Simulation summary

crystal & space group & system & theory & remark & result \\
\hline
GeSi$_{5}$N$_{8}$ & No. 6 & neutral vacancy on the silicon sublattice (site 2 of 5), 28-atom host supercell & PBEsol & doubtful: the moment doesn't fit the electron count, so bands are partly filled on this k-mesh & net spin magnetization integrated over the cell 2.23 μ_B; maximum local spin moment 0.345 μ_B \\
Sr3Fe2O5Br2 & I4/mmm & Ni substituting for Fe, 1 in 4 & HSE06 & not the ground state & net spin magnetization integrated over the cell 14 μ_B; maximum local spin moment 3.811 μ_B \\
ZrHfSi$_{2}$O$_{8}$ & No. 82 & neutral vacancy on the silicon sublattice (site 2 of 2), 24-atom host supercell & PBEsol & - & net spin magnetization integrated over the cell 4 μ_B; maximum local spin moment 0.645 μ_B \\
AlGa$_{2}$InO$_{6}$ & No. 146 & neutral vacancy on the indium sublattice, 40-atom host supercell & PBE & - & net spin magnetization integrated over the cell 2.999 μ_B; maximum local spin moment 0.418 μ_B \\
TiMg$_{2}$GeO$_{6}$ & No. 146 & gold replacing magnesium (site 1 of 2), substituted fraction x = 1/8 & PBE & - & net spin magnetization integrated over the cell 1 μ_B; maximum local spin moment 0.470 μ_B \\
Hf3Ge3N8 & R3 & C substituting for N (next to 3 Ge), 1 in 16 & r2SCAN+rVV10 & - & net spin magnetization integrated over the cell 1 μ_B; maximum local spin moment 0.436 μ_B \\
Mo$_{4}$SeTe$_{7}$ & No. 156 & neutral hydrogen interstitial, 36-atom host supercell & rev-vdW-DF2 & doubtful: the moment doesn't fit the electron count, so bands are partly filled on this k-mesh & net spin magnetization integrated over the cell 0.621 μ_B; maximum local spin moment 0.135 μ_B \\
LiInAsCl & R3m & Se substituting for Cl, 1 in 7 & PBEsol+D3(BJ) & doubtful & net spin magnetization integrated over the cell 0.003 μ_B; maximum local spin moment 0.000 μ_B \\
GeSiO$_{4}$ & No. 20 & nitrogen replacing oxygen (site 2 of 2), dopant: N, 6.25% & PBE & - & net spin magnetization integrated over the cell 1 μ_B \\
CdCl2-type NiCl$_{2}$ & - & selenium replacing chlorine, 12.5% Se doping, -2% biaxial strain in the (0001) plane & r2SCANh & - & net spin magnetization integrated over the cell 7 μ_B; maximum local spin moment 1.606 μ_B \\
SnGeSi2O8 & Cmmm & neutral Si vacancy, 24-atom cell & PBE & - & net spin magnetization integrated over the cell 3.969 μ_B; maximum local spin moment 0.503 μ_B \\
Cd$_{2}$SeTe & No. 156 & antimony replacing tellurium, substituted fraction x = 1/9 & PBE & doubtful & net spin magnetization integrated over the cell 0.000 μ_B; maximum local spin moment 0.000 μ_B \\
V$_{2}$CoO$_{6}$ & No. 12 & neutral vacancy on the vanadium sublattice, 27-atom host supercell & PBE & - & net spin magnetization integrated over the cell 10 μ_B; maximum local spin moment 2.718 μ_B \\
beta-Si$_{3}$N$_{4}$ & No. 176 & boron replacing silicon, dopant: B, 8.33% & PBEsol & doubtful: the moment doesn't fit the electron count, so bands are partly filled on this k-mesh & net spin magnetization integrated over the cell 0.778 μ_B; maximum local spin moment 0.138 μ_B \\
AlN & No. 216 & germanium replacing aluminum, dopant: Ge, 3.7% & PW91 & doubtful & net spin magnetization integrated over the cell 0.001 μ_B; maximum local spin moment 0.000 μ_B \\
kyanite (Al$_{2}$SiO$_{5}$) & - & magnesium replacing aluminum (site 2 of 4), substituted fraction x = 1/8 & PBEsol & doubtful & net spin magnetization integrated over the cell 0.445 μ_B; maximum local spin moment 0.050 μ_B \\
Al$_{3}$GaAs$_{2}$SbP & No. 6 & neutral gallium on the phosphorus site, 32-atom host supercell & PBEsol & doubtful & net spin magnetization integrated over the cell 0.147 μ_B; maximum local spin moment 0.023 μ_B \\
HfTe$_{5}$ & No. 63 & neutral vacancy on the tellurium sublattice (next to 1 Hf and 5 Te), 36-atom host supercell & HSE06 & doubtful & net spin magnetization integrated over the cell 0.000 μ_B \\
LiNbO3-type MgSiO$_{3}$ & - & neutral vacancy on the silicon sublattice, 40-atom host supercell & PBE & - & net spin magnetization integrated over the cell 4 μ_B; maximum local spin moment 0.328 μ_B \\
Co$_{2}$MgS$_{4}$ & No. 227 & iodine replacing sulfur, substituted fraction x = 1/16 & HSE06 & doubtful & net spin magnetization integrated over the cell 1.006 μ_B \\
Si$_{9}$Ge$_{3}$N$_{16}$ & No. 1 & carbon replacing nitrogen (site 3 of 16), substituted fraction x = 1/16 & LDA & - & net spin magnetization integrated over the cell 1 μ_B; maximum local spin moment 0.221 μ_B \\
In3PAs2 & P3m1 & Si substituting for P, 1 in 4 & PBEsol & doubtful & net spin magnetization integrated over the cell 0.222 μ_B; maximum local spin moment 0.022 μ_B \\
matlockite-type SrFCl & No. 129 & oxygen replacing fluorine, dopant: O, 25% & PBEsol+SOC & - & net spin magnetization integrated over the cell 0.999 μ_B; maximum local spin moment 0.744 μ_B \\
corundum-type Rh$_{2}$O$_{3}$ & - & neutral vacancy on the rhodium sublattice, 40-atom host supercell & r2SCAN & - & net spin magnetization integrated over the cell 3.002 μ_B; maximum local spin moment 0.286 μ_B \\
In2GaAl2P5 & Cm & neutral In vacancy (site 2 of 2), 30-atom cell & r2SCAN & - & net spin magnetization integrated over the cell 0.987 μ_B; maximum local spin moment 0.138 μ_B \\
rhombohedral Cr$_{2}$S$_{3}$ & - & bromine replacing sulfur, substituted fraction x = 1/18 & MS2 & - & net spin magnetization integrated over the cell 1 μ_B; maximum local spin moment 3.346 μ_B \\
Mo$_{3}$WSe$_{4}$Te$_{4}$ & No. 156 & bismuth replacing tellurium (site 2 of 4), substituted fraction x = 1/12 & rVV10 & doubtful & net spin magnetization integrated over the cell 0.366 μ_B; maximum local spin moment 0.054 μ_B \\
MnLiO$_{2}$ & No. 13 & tin replacing manganese, substituted fraction x = 1/8 & revPBE & doubtful: the moment doesn't fit the electron count, so bands are partly filled on this k-mesh & net spin magnetization integrated over the cell 3.536 μ_B; maximum local spin moment 3.677 μ_B \\
Al$_{3}$GaZn$_{2}$O$_{8}$ & No. 166 & neutral vacancy on the aluminum sublattice, 28-atom host supercell & LDA & - & net spin magnetization integrated over the cell 3 μ_B; maximum local spin moment 0.464 μ_B \\
Ga$_{3}$InSe$_{2}$S$_{2}$ & No. 156 & lead replacing gallium (next to 1 In and 3 Se), substituted fraction x = 1/12 & TASK & doubtful: the moment doesn't fit the electron count, so bands are partly filled on this k-mesh & net spin magnetization integrated over the cell 0.778 μ_B; maximum local spin moment 0.113 μ_B \\
Y$_{2}$SSe$_{2}$ & No. 187 & bismuth replacing sulfur, -1% biaxial strain in the (0001) plane (indexed on the ordered cell), 1 in 7 & PBE0 & doubtful & net spin magnetization integrated over the cell 0.000 μ_B; maximum local spin moment 0.000 μ_B \\
PrHg2Cd & Fm-3m & Al substituting for Hg, 12.5% Al & PBEsol & not the ground state & net spin magnetization integrated over the cell 9.173 μ_B; maximum local spin moment 2.037 μ_B \\